Calculated properties

LiNi3Ga (space group Pnma); DFT-r2SCAN (remark: the magnetic order is undecided); largest site-resolved magnetic moment 0.15 Bohr magnetons; volume magnetization μ_0M 0.06 T; magnitude of the spin polarisation P at the Fermi energy 4 %; energy gain of the FM state over the most stable alternative spin configuration 1 meV per magnetic atom
AgLa2P2O (space group C2/m, No. 12); DFT-r2SCAN; volume per atom 21.2 Å^3/atom
HfNi2Rh (space group P4/mmm), (111) surface; the study of adsorption in HSE06 (starting from r2SCAN's structures); HSE06-calculated oxygen adsorption energy ΔE_O -0.76 eV; HSE06-calculated nitrogen adsorption energy ΔE_N 0.31 eV; nitrogen adsorption energy minus oxygen adsorption energy with the HSE06 hybrid functional 1.068 eV
2H β-gallium selenide, H_i; the study of a defect in DD-RSH-CAM (with r2SCAN+rVV10's lattice and size correction); DD-RSH-CAM acceptor transition level of the defect relative to the valence band maximum 1.03 eV; distance of the deepest charge transition level from the closer band edge, calculated with DD-RSH-CAM 1.03 eV; E_C − E_D of interstitial hydrogen (DD-RSH-CAM) 1.15 eV; E_f(H_i⁺) at the VBM (DD-RSH-CAM, relative to H2 gas) 0.87 eV
Ir6VTi5(112) surface (space group Immm, No. 71); DFT-r2SCAN; electron work function 4.21 eV
CuMnZr8 (space group P-3m1, No. 164); DFT-r2SCAN; largest site-resolved magnetic moment 4.21 Bohr magnetons; volume magnetization μ_0M 0.00 T; magnitude of the spin polarisation P at the Fermi energy 0.00 %; energy gain of the FM state over the most stable alternative spin configuration -54 meV per magnetic atom
B33 PtHf(010) surface (space group Cmcm, No. 63); r2SCAN+rVV10; surface energy σ 2.12 J m⁻²
SnPd2Li4 (space group P1, No. 1); r2SCAN+rVV10; compression modulus 56 GPa
Ta5Ge3B (space group P63/mcm, No. 193); DFT (LDA); volume per atom 14.6 Å^3/atom
Sc8ZnIn23 (space group P4/mmm); DFT-r2SCAN; compression modulus 66 GPa
N8H32GeTe3Br24 (space group Pm-3m, No. 221); HSE06+D3; calculated band gap in the presence of spin-orbit coupling 2.02 eV; density 3.62 g cm⁻³; decomposition energy ΔE_d (compound minus competing phases) 8 meV/atom
Al6RhFe5 (space group P2/m, No. 10); DFT-r2SCAN; shear elastic modulus 79 GPa; Young's modulus of elasticity 197 GPa
AlAgTeS (space group Cc, No. 9); r2SCAN+rVV10, without spin-orbit coupling, averaged at 300 K, over all directions; direction-averaged hole mass 0.67 m0
SnHf36Si17C18 (space group P-6m2, No. 187); DFT-r2SCAN; density 10.73 g cm⁻³; decomposition energy ΔE_d (compound minus competing phases) 126 meV/atom; crystal binding energy relative to isolated atoms 7.07 eV/atom; DOS at the Fermi level 0.36 per eV per atom
BaSi7P10(001) surface (space group P1, No. 1); DFT-r2SCAN; surface energy σ 0.82 J m⁻²
V3ScO9 (space group P21/m, No. 11), ISPIN = 1; DFT-HSE06; volume per atom 10.0 Å^3/atom
TaScN2(10-10) surface (space group P63/mmc, No. 194); DFT-r2SCAN; r2SCAN molecular adsorption energy of H2O -0.75 eV
Sn2ZnO5 (space group Cmcm, No. 63), Ga_Sn; r2SCAN, against HSE06's band edges; trap depth of the deepest defect level, relative to the nearest band edge 0.94 eV; E_A − E_V of the dopant 0.94 eV
Zr3Hf6N (space group Cmc21, No. 36); DFT-r2SCAN; net spin moment 0.00 Bohr magnetons per atom
ordered Na2Se0.5S0.5 (space group P4/mmm, No. 123); HSE06+D3; calculated band-gap energy 3.43 eV
RuMg15Si16O48 (space group Cm, No. 8); DFT-r2SCAN; compression modulus 222 GPa
Ba2NpMoO6 (space group I4/m); DFT-r2SCAN; heat of formation -3.00 eV/atom
SnMgCe(111) surface (space group Pnma, No. 62); DFT-PBEsol; electron work function 3.15 eV
Ni7Co5 (space group P4/mmm, No. 123); DFT-r2SCAN; net spin moment 1.20 Bohr magnetons per atom
Ta3GaC (space group Cmcm); DFT-r2SCAN; shear elastic modulus 105 GPa; Young's modulus of elasticity 274 GPa
NbRb7As4 (space group Pmn21, No. 31); r2SCAN+rVV10; heat of formation -0.60 eV/atom
HgCuAgSiSe4 (space group Pc, No. 7); DFT-HSE06; calculated band-gap energy 1.00 eV
Cr4MnCdS8 (space group F-43m, No. 216); DFT-r2SCAN; heat of formation -1.06 eV/atom
GaFe4 (space group I4/m, No. 87); DFT-r2SCAN; largest site-resolved magnetic moment 2.73 Bohr magnetons; volume magnetization μ_0M 1.99 T; magnitude of the spin polarisation P at the Fermi energy 48 %; energy gain of the FM state over the most stable alternative spin configuration 176 meV per magnetic atom
NiBaAs2 (space group Cmcm, No. 63); DFT-r2SCAN; heat of formation -0.81 eV/atom
Pd5B (space group P21/c, No. 14), Cu_i; DFT-r2SCAN; Cu binding energy (one added atom) -2.23 eV; ΔV_rel(Cu_i) 18.1 Å³; total magnetic moment of the cell with one extra Cu atom relative to the pristine cell 0.00 Bohr magnetons
AlTi4N2 (space group Cmcm, No. 63), neutral Va_N, N-rich; DFT-r2SCAN; formation enthalpy 4.31 eV